Calculations on EuB4O7 (Pmn21) (at 600 K) with r²SCAN yield a κ_ph ∥ a of 5.7 W m⁻¹ K⁻¹, a lattice thermal conductivity along [010] of 7.4 W m⁻¹ K⁻¹ and a κ_L along c of 7.2 W m⁻¹ K⁻¹.

Calculations on copper thiophosphate (Pmn2₁) with r2SCAN + SOC (remark: The undoped crystal's own electrons and holes change the coefficient by 10 μV/K or more up to 10¹⁸ per cm³ at 900 K, and the second set's often at heavier doping and lower temperature too. Those values hang on the gap, and on giving electrons and holes the same relaxation time. r2SCAN usually makes a gap too narrow. HSE06 gives these bands a gap of 2.24 eV) yield an undoped electrical conductivity over relaxation time along the a axis at 900 K of 0.0049 ×10¹⁸ per Ω m s, an intrinsic σ/τ along b at 900 K of 0.0011 ×10¹⁸ per Ω m s and a conductivity-to-relaxation-time ratio (undoped, c direction, 900 K) of 0.0024 ×10¹⁸ per Ω m s.

With r²SCAN, we obtain for La2ScVS6 (P21/c) a formation energy per atom of -2.12 eV per atom.

Calculations on ferroelectric orthorhombic zirconia with r²SCAN yield a peak center of the strongest Raman line of 121 cm-1, an area percentage of the strongest Raman peak of 16, a differential Raman cross section per unit volume of the strongest line of 150 ×10⁻⁹ per cm per sr, a Raman efficiency (total) of 960 ×10⁻⁹ per cm per sr and an average electronic contribution to the dielectric constant of 5.04. As measured, ZrO2 (phase not stated) has an electronic permittivity of 4.8 (refractive index squared).